Calculated properties

## clean RuAl(110), surface Ru atom (bonded to 6 Al and 4 Ru, and to N and Hf of the adsorbate; 0.2 Å above the adsorbate-free surface's top heavy atom) beside intact adsorbed HfCp(NMe2)3, at a coverage of 1.00/nm²
r2SCAN+rVV10 results
remark: partly dissociated, with a bond stretched by over 18%; at best metastable, as a reacted form is lower
smallest bonded Ru–Al distance: 2.55 angstrom
length of the longest ruthenium–aluminum bond: 2.71 angstrom
smallest bond length d(Ru–Ru): 2.88 angstrom
longest Ru-Ru bond distance: 3.13 angstrom
r(Ru_surf–N_ads): 2.22 angstrom
r(Ru_surf–Hf_ads): 2.86 angstrom